| formula | system | method | remark | result |
|---|---|---|---|---|
| Si(100)-(2×1), with one H on each dimer atom | reaction Si-H* + Sn(iPr)(NMe2)3 → Si-Sn(iPr)(NMe2)2* + HNMe2 (ligand exchange on a hydrogen-ended surface), 1.18 nm² cell | RPBE//r²SCAN+rVV10 | not checked against measurements; includes a rearrangement after desorption | ΔE_des (gaseous product) -1.26 eV |
| α-cristobalite SiO2(101) with 4.9 single silanols per nm² | reaction O-V(NMe2)3* → O-V(NMe2)(NMeCH2)* + HNMe2 (hydrogen transfer between ligands; following O-H* + V(NMe2)4 → O-V(NMe2)3* + HNMe2; the grafted V is bonded to one O of the surface), 1.63 nm² cell | r²SCAN+rVV10 | not checked against measurements; the reference surface isn't in its lowest form | energy required to desorb the gaseous product 0.96 eV |